First-principles data

When As2 Ga3 N1 [No. 119] is calculated with DFT (PBE), the lowest optical phonon frequency at Γ (imaginary shown as negative) is 66.64 cm-1.